* TaC (Fm-3m), free-standing 0.43 nm diameter [111] nanowire, 10 atoms per repeat, as Ta5C5: r²SCAN N_broken/N_bulk for bonds no longer than 2.68 Å in the ideal cut 53 %, fraction of undercoordinated atoms in the ideal bulk-cut structure 100 %
* MoP (P-6m2), free-standing 1.91 nm diameter [2-1-10] nanowire, 64 atoms per repeat, as Mo32P32: r²SCAN N_broken/N_bulk for bonds no longer than 2.94 Å in the ideal cut 12 %, fraction of undercoordinated atoms in the ideal bulk-cut structure 38 %